AlGaN2 in P3m1, P3m1 configuration, 50% heteroatomic pairs | HSE06 | theoretical band gap 4.23 eV
fcc Ir | WC | bulk modulus 380 GPa; vs experiment: bulk modulus = 341 GPa (fcc, 300 K, neon pressure medium, to 70 GPa, XRD compression)
rock-salt BrNa | r²SCAN+D3(BJ)-ATM | static dielectric constant 5.8; vs experiment: static permittivity = 6.4 (NaCl type, infrared reflectivity oscillator fit)
GeO8Si3 in P3, +2% (10-10) biaxial strain, out-of-plane dimension fixed | PET-OMat-S (machine-learned potential) | energy relative to the unstrained cell 6.898 meV/atom | mean in-plane stress, positive in tension 3.299 GPa
Ag2O8PtV3 in Cmc21 | r2SCAN | largest spin moment on one atom 1.750 μB
Se2Zr in P-3m1, ε_[1-100] = +1%, uniaxial | PBE+D3(BJ) | energy relative to the unstrained cell 0.680 meV/atom | uniaxial stress, positive in tension 1.060 GPa
Bi2I2SbV in P-6m2 | LDA (remark: doubtful: it includes the strain energy of another functional's geometry) | formation energy 0.09 eV/atom
Fe3Mn3Si2 in P-6m2 | LDA | theoretical band gap 0.00 eV
FePdSe2Te2 in P2/m | r2SCAN | net magnetic moment 0.20 μB/atom
CaSrZr2O6 in P4/mmm | PBE (remark: doubtful) | hole mass (harmonic mean over directions) 1.247 m_e
InGaScN3 in I4mm | PBE | density 6.226 g/cm³ | mean distance to the nearest neighbour 2.121 Å | lattice constant a 3.107 Å | lattice constant c 15.01 Å | mean distance from the Sc site to its 5 nearest neighbours 2.206 Å
IMgPZn, isolated sheet, uniaxial strain of +2% in the sheet plane, transverse to the shortest primitive vector | HSE06@PBE | theoretical band gap 1.76 eV